First-principles data

Crystal; Symmetry; Method; Strongest infrared line [cm-1]; Strongest infrared line's intensity [km/mol]; Total infrared intensity [km/mol]; Highest polar longitudinal frequency [cm-1]
SrPbGeO4; P212121; r²SCAN; 706; 460; 4649; 799
InAlF6; #163; r²SCAN; 589; 629; 2449; 723
Cu6SnWS8; F-43m; r²SCAN; 329; 586; 1481; 429
U2SiO8·2H2O; #70; r²SCAN; 3646; 3308; 15885; 3680
CdVO3Cl; #62; r²SCAN; 480; 1281; 4865; 1055
MnFe2F6; #136; r2SCAN+U and HSE06; 397; 1051; 2205; 526
CdZnSe2; Pmn21; r2SCAN+rVV10 and r2SCAN; 178; 152; 652; 237
MnFe3Te4; Cm; r2SCAN+U and HSE06; 183; 183; 806; 222
Li3Gd(BO3)2; #14; r2SCAN and HSE06; 1306; 2009; 8067; 1424
CsBrO3; #160; r²SCAN; 776; 995; 1363; 832
Sr4CoMn2O9; #1; r2SCAN+U and HSE06; 389; 930; 11422; 725
BaTa2O6; #55; r²SCAN; 168; 3818; 13624; 851
BaGeB2Se6; #1; r²SCAN; 521; 520; 2526; 628
CaSn4Te5; Immm; r2SCAN+rVV10 and r2SCAN; 12; 2979; 8729; 184
CaCoGe2O6; C2/c; r2SCAN+U and HSE06; 763; 1005; 5895; 872
Ca3GeSe4; #25; r2SCAN+rVV10 and r2SCAN; 198; 581; 2934; 256
Ca2Mg5Si8O22F2; #12; r²SCAN; 961; 4586; 25821; 1177
LaTiNbO6; #5; r²SCAN; 315; 1685; 12453; 799
TlCdBr3; #62; r2SCAN+rVV10 and r2SCAN; 117; 105; 496; 177
WF5; C2/c; r2SCAN+U+rVV10 and HSE06; 659; 475; 1654; 752
Sc2TiO5; Cmcm; r²SCAN; 405; 2391; 10974; 861
Zn2Ti3O8; #12; r²SCAN; 204; 4791; 17163; 751
BaTiSi3O9; P-6c2; r²SCAN; 923; 3913; 14716; 1105
Sr3Si2P4; #15; r2SCAN+rVV10 and r2SCAN; 438; 859; 4551; 507